[NEVPT2] AgHg2AlTe4 (space group I-42m): energy of Co²⁺'s ⁴T1(F) band = 0.678 eV, energy of Co²⁺'s ⁴T1(P) band = 2.26 eV
[NEVPT2] Mg2CdSe3 (space group Cc), ion: Co2+, site: Cd: energy of Co²⁺'s ⁴T1(F) band = 0.694 eV, energy of Co²⁺'s ⁴T1(P) band = 2.28 eV
[NEVPT2] Mg2CdTeSe2 (space group Cmc2_1): energy of Co²⁺'s ⁴T1(F) band = 0.671 eV, energy of Co²⁺'s ⁴T1(P) band = 2.26 eV
[NEVPT2] Cd2ZnSe2S (space group Cmc2_1): energy of Co²⁺'s ⁴T1(F) band = 0.747 eV, energy of Co²⁺'s ⁴T1(P) band = 2.29 eV
[NEVPT2] orthorhombic ZnSnN2 (space group Pna2_1): energy of Co²⁺'s ⁴T1(F) band = 0.895 eV, energy of Co²⁺'s ⁴T1(P) band = 2.40 eV